Crystal, Space group, Case, Theory, Result
MnNb₂Si₆(001) surface, C222, 13.1 Å thick layer, DFT-PBE, net spin moment 0.07 μ_B/atom
Cu2Ag2SO, Cmm2, -, PBE+U, conduction-band effective mass 0.42 m₀